Cd2SbCl (space group #156) was studied in PET-OMat-S (machine-learned potential), where its E_f equals -0.39 eV atom⁻¹.